First-principles data

crystal, symmetry, system, method, remark, result
unpassivated clean InAs(110) surface, -, "reaction Al(CH3)3(g) → Al(CH3)2* + CH3* (dissociative adsorption; Al(CH3)2 goes to the As atom and CH3 to the In atom) at two bonded surface atoms (bare In and bare As), surface supercell of 1.57 nm²", r2SCAN+rVV10, this method missed its lab check on barriers, Ea from the adsorbed state 0.55 eV; energy of the transition state above the separated reactants -0.70 eV; ΔE‡_rev 0.36 eV
gas-phase reaction SiH3(OSiMe3) → SiH2 + SiMe3(OH), -, -, CCSD(T)//PBE0-D3(BJ), not checked against measurements, ΔH(298 K) of reaction 331.1 kJ/mol
"thermal atomic layer deposition of Ru on Ru(0001) from RuF5 and H2, with RuF5 dosed first", -, "doses: 10 Pa for 2 s then 100 Pa for 10 s, with 5 s purges", a mean-field microkinetic model on optB88-vdW//rev-vdW-DF2 (worse than guessing on published processes), this model missed its lab check; the window has gaps, "ALD window lower temperature limit, 50–400 °C scan 75 °C; highest temperature of the ALD window, scanned from 50 to 400 °C 400 °C"
beta-silicon nitride, -, "C–P complex (C_Si–P_Si), charge +1, Cs symmetry, local vibrational mode: the 5th highest of 5, in a phonon gap", r2SCAN, -, normalized kinetic energy distribution (KED) weight in the mode for a neighboring N atom 1.54 Å away from the defect's P 0.24; squared amplitude of the normalized mass-weighted eigenvector on a Si atom close to the defect 0.20; mode kinetic energy fraction on the defect P 0.13; KE(N)/KE(mode) for N at 1.69 Å from defect P (higher ratio of 2 such atoms) 0.07; fractional contribution to the mode's kinetic energy from the smaller contributor of 2 nitrogen atoms 1.69 Å from the defect's phosphorus 0.06; KE(N)/KE(mode) for N at 1.41 Å from defect C (higher ratio of 2 such atoms) 0.02
the first transition state in the aqueous cleavage of the Sc-N bond of Sc(OH)2(H2O)-NHSc(OH)2(H2O) (a cluster model of ScN) by H3PO4, -, "3 further explicit waters, etchant at 1 mol/L, a path on which the metal first binds the new group; at this point: Sc-O forms", B3LYP-D4/C-PCM, -, Sc-N bond distance (bond to the leaving group) 2.178 Å; unsigned wavenumber of the imaginary mode 78 cm^-1; length of the partially formed Sc-O bond 3.089 Å; angle θ between the incipient bond and the bond to the leaving group (LG) 79 °
amorphous In-Zn oxide (In:Zn = 1:3), -, "Zn atom (bonded to 4 O at 1.94 to 2.07 Å), defect-free, quenched sample 3", r2SCAN with semicore states, "such values missed their lab check; a learned potential made the glass; the sign means little, as η is near 1", QCC C_Q for Zn-67 22.3 MHz
V2N (divanadium nitride), "P-31m, No. 162", "H at a vacancy trap on the N sublattice, lowest in energy of the symmetry-distinct N sites", PBEsol on rescaled r2SCAN geometries, not checked against measurements, log₁₀(N_vac/N_host) for a trapped H fraction of 0.5 at T = 100 °C -8.7; log₁₀(N_vac/N_host) for a trapped H fraction of 0.5 at T = 400 °C -5.0; log₁₀(N_vac/N_host) for a trapped H fraction of 0.5 at T = 800 °C -3.3
the gas-phase dissociation PbH2 → PbH + H, -, -, ωB97M-V//ωB97X-D3(BJ), not checked against measurements, bond dissociation energy at 0 K 2.17 eV
the gas-phase dissociative ionization e⁻ + WOCl4(OMe2) → WOCl4⁺ + Me2O + 2 e⁻, -, -, ωB97M-V//ωB97X-D3(BJ), not checked against measurements, minimum energy thermochemically required for the reaction at 0 K 11.14 eV
Cu2O(100) with 5.6×10¹⁴ cm⁻² bridging OH (copper native oxide model), -, "reaction Ru(chd)(CO)3 → Ru(chd)(CO)2* + CO (Ru(chd)(CO)3 = tricarbonyl(1,3-cyclohexadiene)ruthenium), supercell area of 1.43 nm²", optB88-vdW//r2SCAN+rVV10, r2SCAN+rVV10 missed its lab check on barriers, activation barrier relative to the adsorbed state 1.17 eV; saddle-point energy relative to the isolated reactants 0.37 eV
"surface reaction PH3_ads → PH2_ads + H_ads on IrAl(110), Al/Ir termination", -, -, optB88-vdW//rev-vdW-DF2, not checked against measurements, ΔE_rxn (species adsorbed separately) -0.69 eV
dissociation step *CCCC → *CCC + *C on the (100) facet of CoSi terminated by both Co and Si, -, -, RPBE//rev-vdW-DF2, not checked against measurements; the surface itself rearranges, ΔE_rxn (species adsorbed separately) 0.85 eV
4H-silicon carbide, -, "P–H complex (P_Si–H_i), hexagonal Si site, spin moment 1 μB in charge state +1 and 0 μB in charge state 0, metastable in charge state +1", r2SCAN, "one charge is never the lowest (negative U); the carrier changes its orbital on the way; such barriers missed their lab check, and real ones can be far lower", "classical barrier for electron capture at charge state +1 (configuration-coordinate diagram) 1.89 eV; Marcus activation energy for electron capture by the defect in charge state +1 1.04 eV; classical activation energy for hole capture at charge 0, from the CC diagram 0.07 eV; ΔEb for h⁺ capture (Marcus), initial charge state 0 0.05 eV"
isolated neutral H–Zn atom pair, -, "state: lowest found, energy reference: free atoms", scalar-relativistic LDA, not checked against measurements, E_int at R = 1.2 Å 0.153 eV; E_int at R = 1.3 Å -0.593 eV; E_int at R = 1.4 Å -0.995 eV
isolated neutral As–Ba atom pair, -, "energies in the center-of-mass system, collision at zero impact parameter, lowest state found", scalar-relativistic Hartree-Fock, not checked against measurements, internuclear separation at closest approach for E = 1 eV 2.379 Å; internuclear separation at closest approach for E = 3 eV 2.149 Å; internuclear separation at closest approach for E = 10 eV 1.844 Å; internuclear separation at closest approach for E = 30 eV 1.542 Å; internuclear separation at closest approach for E = 100 eV 1.215 Å; internuclear separation at closest approach for E = 300 eV 0.931 Å
amorphous-phase InGaZnO4, -, "O atom (bonded to 2 Ga and 1 Zn; 3.50 Å from the defect) at an O vacancy holding one H (charge -1; as H on metal; the missing O was bonded to 1 In and 3 Zn; nearest metals Zn at 1.7 Å, Zn at 1.9 Å, Zn at 2.6 Å, In at 3.1 Å and Ga at 3.3 Å)", LAK on r2SCAN geometries, "such values missed their lab check; a learned potential made the glass; metals trap two of the electrons, and in HSE06 such forms are almost never as stable as charge +1", oxygen-17 quadrupolar coupling C_Q 4.96 MHz
"vacancy-compensated Mg-doped Pca2₁ Hf0.5Zr0.5O2, Mg on 3.12% of cation sites and vacancies on 1.56% of O sites", -, "(001) epitaxial film, biaxial strain of -2%, alloy modelled by one Zr16Hf15MgO63 SQS, spatially uniform switching by oxygen transit through the metal planes, via Pbcm", r2SCAN, the same calculation in r2SCAN+rVV10 missed its lab check; real films switch at far lower fields, "intrinsic coercive field from max. dE/dP along the path, forward switching 17.9 MV/cm; ideal coercive field from the steepest point of the switching energy profile, backward 18.3 MV/cm"
bixbyite indium(III) oxide, "Ia-3, No. 206", "Fe replacing In (Fe_In), charge +1, spin 2, on the In site with 6 O at a mean 2.19 Å, about C2 symmetry, nucleus: O with 3 In at 2.14 to 2.22 Å and 1 Fe at 2.15 Å, 2.15 Å from the atom with the most spin, mean of 2 alike", r2SCAN on HSE06 geometries, -, CQ(¹⁷O) 2.08 MHz; Voronoi atomic spin population ρ 0.145 electrons
the gas-phase dissociation SiHCl3 → SiCl3 + H, -, -, r2SCAN-D4//ωB97X-D3(BJ), not checked against measurements, bond dissociation energy at 0 K 3.68 eV
bare Mo(110), -, "reaction Ru(C6H6)(chd) → C12H13Ru* + H* (by C-H scission; Ru(C6H6)(chd) = (benzene)(1,3-cyclohexadiene)ruthenium), 1.12 nm² cell", r2SCAN+rVV10, this method missed its lab check on barriers; crowded by its periodic images; the adsorbed molecule has a nearly broken bond, activation barrier relative to the adsorbed state 1.46 eV
CHCC_ads → CCC_ads + H_ads on aluminum-terminated theta-phase CuAl2(001), -, -, harmonic transition-state theory on rev-vdW-DF2, this method missed its lab check on barriers; the surface itself rearranges, "decadic logarithm of the forward rate coefficient in s⁻¹ at 200 °C -5.8; decadic logarithm of the forward rate coefficient in s⁻¹ at 300 °C -2.5; decadic logarithm of the forward rate coefficient in s⁻¹ at 400 °C -0.1; log10(k_rev/s⁻¹) at 300 °C, per site at unit coverages 4.7"
gas-phase dissociation MeCN → CN + CH3, -, parent molecule: acetonitrile, B2GP-PLYP-D3(BJ)//ωB97X-D3(BJ), not checked against measurements, bond dissociation energy at 0 K 5.38 eV
amorphous SiO2 surface model (OH coverage = 4.1 nm⁻²), -, "band of the antisymmetric C-H stretch of CH3 bonded to N (the highest in wavenumber of 3 such; one mode per cell) at the reacting site after the step O-H* + O-Hf(C5H5)(NMe2)2* → (O)2Hf(C5H5)(NMe2)* + HNMe2 (earlier: HfCp(NMe2)3 binds at O-H and loses NMe2 as HNMe2), simulation cell of 1.5 nm²", rev-vdW-DF2, "such values missed their lab check in r2SCAN+rVV10; one small patch, and a learned potential made the glass; the product may have lower forms", vibrational frequency in the harmonic approximation 3022 cm^-1
insertion reaction TiCl4 + SiCl2 → Ti(SiCl3)Cl3 in the gas phase, -, -, PW6B95-D3(BJ)//ωB97X-D3(BJ), the same calculation in ωB97M-V missed its lab check on transition metals' reaction enthalpies, molar reaction enthalpy ΔrH at T = 298 K -78.0 kJ/mol